Within r²SCAN, Sr3Al2Si4 (space group C2/m) is found to have a 3p-projected electron count per Al site in the occupied bands of 2.6, an occupied Al 3p band centre relative to EF of -3.27 eV, a 3p-projected electron count per Si site in the occupied bands of 3.4 and an occupied Si 3p band centre relative to EF of -3.36 eV.
Within r²SCAN, Hf1 Os1 Si1 (space group Ima2) is found to have a 5d-projected electron count per Hf site in the occupied bands of 3.1, an occupied Hf 5d band centre relative to EF of -3.20 eV, a 5d-projected electron count per Os site in the occupied bands of 7.1, an occupied Os 5d band centre relative to EF of -3.04 eV, a 3p-projected electron count per Si site in the occupied bands of 2.9 and an occupied Si 3p band centre relative to EF of -4.21 eV.
Within r2SCAN+rVV10, Fe1 Te1 (space group Cmme) is found to have a 3d-projected electron count per Fe site in the occupied bands of 6.6, a normalized first moment of the occupied Fe 3d projected density of states about the VBM of -3.13 eV, a 5s-projected electron count per Te site in the occupied bands of 1.9, a normalized first moment of the occupied Te 5s projected density of states about the VBM of -11.75 eV, a 5p-projected electron count per Te site in the occupied bands of 4.5 and a normalized first moment of the occupied Te 5p projected density of states about the VBM of -3.31 eV.
Within r²SCAN, B2 Ba1 Ge1 S6 (space group P1) is found to have a 5p-projected electron count per Ba site in the occupied bands of 6.0, a normalized first moment of the occupied Ba 5p projected density of states about the VBM of -12.08 eV, a 4s-projected electron count per Ge site in the occupied bands of 1.2, a normalized first moment of the occupied Ge 4s projected density of states about the VBM of -9.96 eV, a 4p-projected electron count per Ge site in the occupied bands of 2.2 and a 2p-projected electron count per B site in the occupied bands of 2.3.
Ni1 Pt1 Rh1 Zn1 (space group F-43m) was studied in r²SCAN, where its 3d-projected electron count per Ni site in the occupied bands equals 8.7, its occupied Ni 3d band centre relative to EF equals -2.34 eV, its 4d-projected electron count per Rh site in the occupied bands equals 8.5, its occupied Rh 4d band centre relative to EF equals -2.62 eV, its 5d-projected electron count per Pt site in the occupied bands equals 9.2 and its occupied Pt 5d band centre relative to EF equals -3.65 eV.
Ba1 Ir1 Sn1 Zn2 (space group P4/mmm) was studied in r²SCAN, where its 5p-projected electron count per Ba site in the occupied bands equals 6.0, its occupied Ba 5p band centre relative to EF equals -14.21 eV, its 5d-projected electron count per Ir site in the occupied bands equals 8.5, its occupied Ir 5d band centre relative to EF equals -3.13 eV, its 3d-projected electron count per Zn site in the occupied bands equals 10 and its occupied Zn 3d band centre relative to EF equals -7.28 eV.
Within r²SCAN, C3 Ge3 Ta2 Ti4 (space group C2/c) is found to have a 3d-projected electron count per Ti site in the occupied bands of 2.9, an occupied Ti 3d band centre relative to EF of -2.83 eV, a 5d-projected electron count per Ta site in the occupied bands of 3.9, a 4s-projected electron count per Ge site in the occupied bands of 1.4, an occupied Ge 4s band centre relative to EF of -9.05 eV and a 4p-projected electron count per Ge site in the occupied bands of 2.9.
Al2 Co1 Fe2 Hf2 Ir1 (space group P-4m2) was studied in r²SCAN, where its 5d-projected electron count per Ir site in the occupied bands equals 8.0, its normalized first moment of the occupied Ir 5d projected density of states about the VBM equals -3.54 eV, its 3p-projected electron count per Al site in the occupied bands equals 2.4 and its normalized first moment of the occupied Al 3p projected density of states about the VBM equals -3.43 eV.